{"compound": "Ru(0001), with a quarter layer of O in hcp hollows (2×2)", "system": "surface Ru atom (bonded to O and 9 Ru, and to C of the adsorbate; 1.1 Å below the adsorbate-free surface's top heavy atom) beside the adsorbed product of the step Pt(MeCp)Me3 → C9H15Pt* + H* (Pt(MeCp)Me3 dissociates at a C-H bond of the ring's methyl), coverage 0.99 per nm²", "method": "RPBE ΔSCF on r2SCAN+rVV10 geometries", "remark": "its lab check passed, but had no case like this; the product may have lower forms", "core-level Ru 3d5/2 binding energy (from the Fermi level, calibrated to one measured line) [eV]": 280.11, "core-level Ru 3d5/2 binding-energy shift (relative to the substrate's own line) [eV]": 0.11}